## amorphous InGaZnO4, In atom (bonded to 6 O; 3.82 Å from the defect) at an O vacancy holding two H (charge 0; as two H on metals; the missing O was bonded to 1 In, 1 Ga and 1 Zn; nearest metals Ga at 1.9 Å, Zn at 2.3 Å, In at 2.5 Å, Ga at 2.8 Å and Ga at 3.1 Å)
HSE06 on r2SCAN geometries results
remark: such values missed their lab check, which had only other elements; a learned potential made the glass; includes a lasting rearrangement of the glass
¹¹⁵In nuclear quadrupole coupling constant (C_Q): -124 MHz